Computed values

1. wurtzite AlN, defect pair of an aluminum vacancy and substitutional gallium on the aluminum site, charge -1, spin 1, about C1 symmetry, nucleus: Al with 4 N at 1.86 to 1.89 Å, 3.8 Å from the atom with the most spin, mean of 2 alike: PBEsol on HSE06 geometries quadrupole coupling eQVzz/h of ²⁷Al 2.90 MHz, net spin on the atom (in its Voronoi cell) 0.002 electrons
2. bare Cu(110) substrate, ordered monolayer of the carboxylic acid C9H18O2 (R-COOH → RCOO* + ½ H2, R = octyl), packing density 4.46 molecules/nm², 2 per supercell: r²SCAN+rVV10 on rev-vdW-DF2 geometries (remark: not checked against measurements; a thicker slab binds a little more weakly) reaction energy per molecule (from the uncoated surface and the gas, negative if favourable) -2.02 eV
3. BF(a) + H(a) → HF(a) + B(a) on Rh(100): rev-vdW-DF2 (remark: not checked against measurements) reaction energy (each species adsorbed separately) 1.42 eV
4. Ti2AlN (space group P6_3/mmc), bound F–vacancy pair, with the vacancy on the N site,, F in 6-fold Ti coordination: PBEsol on rescaled r²SCAN geometries (remark: not checked against measurements) binding energy of interstitial F to the vacancy (positive if they attract, without zero-point energy) 1.03 eV, binding energy of interstitial F to the vacancy (positive if they attract, with zero-point energy from r2SCAN) 1.02 eV
5. aqueous cleavage of the Si-Si bond of SiH(NH2)2-SiH3 (a cluster model of silicon-rich nitride) by water, microsolvated by 3 additional waters, in pure water, associative channel: ωB97M-V/C-PCM//B3LYP-D4 (remark: this method missed its lab check) Gibbs energy of the reactant complex relative to the separated reactants (25 °C) 22.3 kJ/mol, Gibbs energy of the first transition state relative to the separated reactants (Si-O forms and 2 H transfers, 25 °C) 79.0 kJ/mol, Gibbs energy of the first intermediate relative to the separated reactants (adduct, 25 °C) 0.3 kJ/mol, Gibbs energy of the second transition state relative to the separated reactants (H transfer, 25 °C) 30.9 kJ/mol, Gibbs energy of the second intermediate relative to the separated reactants (adduct, 25 °C) 8.6 kJ/mol, Gibbs energy of the third transition state relative to the separated reactants (Si-O forms, 25 °C) 43.1 kJ/mol
6. Si(111):H, neutral N atom on Si's site, 1.15 nm² surface cell: HSE06-D3(BJ)//r²SCAN+rVV10 (remark: r2SCAN+rVV10 missed its lab check; includes a rearrangement of the surface) segregation energy from the eighth atomic layer to the top atomic layer (negative if favourable) -0.69 eV, segregation energy from the eighth atomic layer to the second atomic layer (negative if favourable) -0.68 eV, segregation energy from the eighth atomic layer to the third atomic layer (negative if favourable) -0.06 eV, segregation energy from the eighth atomic layer to the fourth atomic layer (negative if favourable) -0.15 eV
7. zinc blende Zn0.67Mg0.33O:Se with Se on 8.33% of anion sites, 0 GPa, Zn32Mg16O44Se4 quasirandom supercell, single configuration: r²SCAN+rVV10 (remark: not checked against measurements) lattice constant a 4.627 Å
8. amorphous In-Ga-Zn oxide (In:Ga:Zn = 1:1:4), O atom (bonded to 4 Zn at 1.93 to 1.97 Å), defect-free, quenched sample 6: LAK on r²SCAN geometries (remark: such values missed their lab check; a learned potential made the glass) quadrupole coupling C_Q of ¹⁷O -2.43 MHz
9. gas-phase ion-pair formation e⁻ + GaH2(hmds) → GaH2⁺ + hmds⁻ + e⁻, hmds: bis(trimethylsilyl)amido: B2GP-PLYP-D3(BJ)//ωB97X-D3(BJ) (remark: not checked against measurements) thermochemical threshold energy at 0 K 8.61 eV
10. amorphous oxide with a metal composition of In:Ga:Zn = 4:1:1, O atom (bonded to 3 In; 2.75 Å from the defect) at an O vacancy (charge +2; the missing O was bonded to 3 In; nearest metals In at 2.3 Å, In at 2.4 Å, In at 2.8 Å, In at 3.6 Å and In at 3.6 Å): LAK on r²SCAN geometries (remark: such values missed their lab check; a learned potential made the glass; includes a lasting rearrangement of the glass) quadrupole coupling C_Q of ¹⁷O 4.22 MHz
11. rock-salt-structured CaO with Ca-site Be substitution (4 in 16 f.u.), one special quasirandom structure, stress-free, space group P1: r²SCAN+rVV10 (remark: not checked against measurements) effective coordination number of Ca 5.6, largest displacement of Ca from its ideal site 0.42 Å, largest displacement of O from its ideal site 0.72 Å
12. diamond-cubic Ge (space group Fd-3m), Bi on Ge's site next to Si on Ge's site, at the measured lattice, charge +1, C3v symmetry, local vibrational mode: the 2nd highest of 2, mainly a stretch of Bi-Si: r2SCAN isotope shift of the harmonic wavenumber (³⁰Si in place of ²⁸Si at the defect's Si) -9.8 cm-1
13. the aqueous cleavage of the Ge-O bond of Ge(OH)3-OGe(OH)3 (a cluster model of GeO2) by OH⁻, no further explicit waters, etchant at 1 mol/L, associative path: PBE0-D3(BJ)/SMD//B3LYP-D4 (remark: this method missed its lab check; the change with temperature is unreliable; with so few waters the barrier may be far off) log10 of the Eyring rate per bond in s⁻¹ (80 °C, 1 mol/L of etchant) 8.5
14. exchange reaction SiH(OCH3)3(g) + SiH4(g) → SiH2(OCH3)2(g) + SiH3OCH3(g): r²SCAN-D4//ωB97X-D3(BJ) (remark: not checked against measurements) reaction enthalpy at 298 K 37.9 kJ/mol
15. hexagonal La2O3 (space group P-3m1), F on O's site next to Sr on La's site, charge +1, spin 1/2, on the O site with 6 La at a mean 2.73 Å, about C1 symmetry: HSE06 (remark: a lower, rearranged state exists) net spin on all the F atoms 0.00 electrons, net spin on all the La atoms -0.01 electrons, net spin on all the O atoms 1.01 electrons, net spin on all the Sr atoms 0.00 electrons
16. single antimony adatom at an A-type step, with its square microfacet, on Au(111): transition-state theory on r²SCAN+rVV10 (remark: this method missed its lab check on barriers) rate per path of hopping along the step's foot (25 °C) 210 s⁻¹, rate per path of hopping along the step's foot (100 °C) 23000 s⁻¹, rate per path of hopping along the step's foot (250 °C) 4.9e+06 s⁻¹, rate per path of hopping along the step's foot (400 °C) 9.5e+07 s⁻¹